DFT results

AlPtLaSi₂ (I4mm, no. 107) by PBEsol -> B0 117 GPa
Al₄CuIr₂Ag (P4mm, no. 99) by PBEsol -> B0 162 GPa
PtPdNi2Si2 (P4mm) by PBEsol -> B0 222 GPa
ordered Si₀.₅Ge₀.₁₂₅Sn₀.₃₇₅ (R3, no. 146) by PBEsol -> B0 43 GPa
CGe₃Si₈ (P3m1, no. 156) by PBEsol -> B0 92 GPa
BeMgPH (P3m1, no. 156) by PBEsol -> B0 73 GPa
InGa5As3Sb3 (P3m1) by PET-MAD-S 1.6 (machine-learned potential) -> B0 55 GPa
Sn₂Au₂Sr (P2₁/m, no. 11) by PBEsol -> B0 72 GPa
Ru₄S₃OCl₄ (P3m1, no. 156) by r²SCAN+rVV10 (remark: doubtful) -> B0 45 GPa
GaZn₂Nb (P4/mmm, no. 123) by PBEsol -> B0 143 GPa
HfSrP₂O₈ (P3̄m1, no. 164) by PET-OMat-S (machine-learned potential) -> B0 71 GPa
CuPd₂V (P4/mmm, no. 123) by PBEsol -> B0 200 GPa